Computed values

At the vdW-DF2 level, Ta8AlGaGe2 (P422) shows a DOS within ~0.4 eV of E$_F$ of 0.663 states/eV per atom. At the PBEsol level, Y$_3$AgAuIn (I4/mmm, No. 139) shows a DOS within ~0.4 eV of E$_F$ of 0.764 states/eV per atom, a VRH shear modulus G of 32.62 GPa, an E$_{VRH}$ of 85.86 GPa, a highest zone-center phonon frequency of the computed cell of 176.7 cm^-1, an energy of mixing ΔE$_{mix}$ (reference states: Y$_3$Ag$_2$In and Y$_3$Au$_2$In, both in space group P4/mmm) of -3.238 meV per atom and an isotropic Poisson ratio (VRH) of 0.316. According to mBEEF, Ta2CrRuN2 (P4mm) has a DOS within ~0.4 eV of E$_F$ of 0.538 states/eV per atom and an energy of mixing ΔE$_{mix}$ (reference states: TaCrN and TaRuN, both in space group P4/nmm) of 8.932 meV per atom. According to vdW-DF-C09, YZr$_4$O$_9$ (P1, No. 1) (under 10 GPa pressure) has a DOS within ~0.4 eV of E$_F$ of 0.281 states/eV per atom. According to WC, Ti$_3$Mo$_2$WGe$_2$Si (Amm2, No. 38) has a DOS within ~0.4 eV of E$_F$ of 0.777 states/eV per atom. At the r²SCAN level, Ir$_{10}$CoNi (I4/mmm, No. 139) shows a DOS within ~0.4 eV of E$_F$ of 0.918 states/eV per atom, a spin polarization near the Fermi level of -0.07 % and a highest spin moment of any atom of 2.121 μB. At the PBEsol level, Ge$_2$SnTeS$_3$ (Cm, No. 8) shows a DOS within ~0.4 eV of E$_F$ of 0.327 states/eV per atom, a VRH shear modulus G of 12.48 GPa, an E$_{VRH}$ of 33.27 GPa, a highest zone-center phonon frequency of the computed cell of 273.1 cm^-1, an energy of mixing ΔE$_{mix}$ (reference states: Ge$_2$SnTe$_4$ and Ge$_2$SnS$_4$, both in space group C2/m) of 20.01 meV per atom and an isotropic Poisson ratio (VRH) of 0.333. According to PBEsol, ordered PbGe$_{3.5}$Si$_{0.5}$ (Cm, No. 8) has a DOS within ~0.4 eV of E$_F$ of 0.126 states/eV per atom and a highest zone-center phonon frequency of the computed cell of 359.8 cm^-1. At the PBEsol level, HfSi$_2$GeSe$_8$ (Cmm2, No. 35) shows a DOS within ~0.4 eV of E$_F$ of 0.444 states/eV per atom. According to HSE06+D3(BJ), Ag2BrICl2 (P1) has a DOS within ~0.4 eV of E$_F$ of 0.300 states/eV per atom. At the PBEsol level, TaRh$_2$ (P$\bar{1}$, No. 2) shows a DOS within ~0.4 eV of E$_F$ of 0.623 states/eV per atom. According to r²SCAN, SnGe$_2$ (C2/m, No. 12) has a DOS within ~0.4 eV of E$_F$ of 0.069 states/eV per atom.